Computed values

compound	symmetry	case	theory	cubic anharmonic force as a percentage of the harmonic force at classical thermal displacements	four-phonon percentage of the total scattering rate of heat-carrying phonons	Wigner coherence term as a percentage of total κL
orthorhombic Gd2TiO5	-	absolute temperature 300 K	r²SCAN	14	3	8
AgZn2MnSe4	I-42m	absolute temperature 300 K	r²SCAN	26	22	3
Zn2Mo3O8	P63mc	absolute temperature 300 K	r2SCAN+U	13	4	3
BaYCuSe3	Cmcm	absolute temperature 600 K	r2SCAN+rVV10	28	17	17
Ba2CeSbO6	C2/m	at 300 K	r2SCAN+U	14	21	18
PdP3O9	P-1	absolute temperature 600 K	r²SCAN	19	33	27
Mg2ZnSb2	P3m1	absolute temperature 300 K	r²SCAN	26	17	14
Ca3TeO6	R-3	absolute temperature 300 K	r²SCAN	14	13	15
orthorhombic FeAlO3	-	absolute temperature 600 K	r2SCAN+U	19	9	29
MgTiRhAl	F-43m	absolute temperature 600 K	r²SCAN	17	7	5
MnFe3O5	Cmcm	absolute temperature 300 K	r2SCAN+U	17	9	12
half-Heusler LuPtSb	F-43m	absolute temperature 600 K	r²SCAN	22	13	2
scheelite-type KIO4	-	absolute temperature 300 K	r²SCAN	17	11	18
LaCuMgS3	P21/m	absolute temperature 300 K	r²SCAN	20	9	10
Sr2PbO4	Pbam	absolute temperature 300 K	r²SCAN	18	5	4
Al2CrS4	I-4	at 600 K	r²SCAN	26	16	6
Ca4SbPO	I4mm	absolute temperature 300 K	r²SCAN	16	14	8
CuSe2Br	P21/c	at 300 K	r2SCAN+rVV10	23	14	8
FePS	P21/c	absolute temperature 600 K	r²SCAN	15	10	1
Zn2SnO4	P4122	absolute temperature 600 K	r²SCAN	23	13	15
CuSeO4	Pnma	absolute temperature 600 K	r²SCAN	24	25	34
CuCr4GeS8	F-43m	absolute temperature 600 K	r²SCAN	23	9	8
MgHg2S3	Imm2	absolute temperature 300 K	r2SCAN+rVV10	26	34	15
La4FeOS6	Cm	absolute temperature 600 K	r²SCAN	25	25	61
RbCuThS3	Cmcm	absolute temperature 300 K	r2SCAN+rVV10	21	17	7
SrSc2S4	Pnma	absolute temperature 600 K	r²SCAN	24	10	21
Ti3Si	P42/n	absolute temperature 300 K	r²SCAN	14	4	4
cubic CaF2	-	absolute temperature 600 K	r²SCAN	26	20	11
spinel CdRh2O4	-	absolute temperature 300 K	r²SCAN	14	4	2
Ba4SeS3	Cmmm	absolute temperature 300 K	r2SCAN+rVV10	19	8	3
Pt2Si	I4/mmm	absolute temperature 600 K	r²SCAN	24	27	2
HgCd3O4	Pmn21	at 300 K	r²SCAN	26	23	15